First-principles data

cubic Y2O3 in #206, V_O center, charge +1, spin 1/2, about C1 symmetry, nucleus: Y with 5 O at 2.16 to 2.29 Å, 3.71 Å from the atom with the most spin | DD-PBE0 on HSE06 geometries (remark: hardly checked against measurements for such a metal; the orbital term is left out, and may be large; the isotropic part lacks core polarization) | isotropic part of the ⁸⁹Y hyperfine tensor: -23.4 MHz | ⁸⁹Y uniaxial hyperfine constant (A∥ − a_iso)/2: -4.19 MHz
sapphire (Al2O3), Y_Al center, charge +1, spin 1/2, about C1 symmetry, nucleus: Y with 8 O at 2.06 to 3.07 Å, part of the defect, 4.19 Å from the atom with the most spin | PBEsol on HSE06 geometries (remark: the isotropic part lacks core polarization) | isotropic part of the ⁸⁹Y hyperfine tensor: -3.37 MHz | ⁸⁹Y uniaxial hyperfine constant (A∥ − a_iso)/2: -4.35 MHz
4H-SiC, Y_Si center, 4H polytype, charge 0, spin 1/2, on the quasi-cubic site of Si, about Cs symmetry, nucleus: Y with 5 C at 2.20 to 2.91 Å, part of the defect, 2.23 Å from the atom with the most spin | hybrid DFT (HSE06) (remark: the isotropic part lacks core polarization) | isotropic part of the ⁸⁹Y hyperfine tensor: -7.46 MHz | ⁸⁹Y uniaxial hyperfine constant (A∥ − a_iso)/2: -13.4 MHz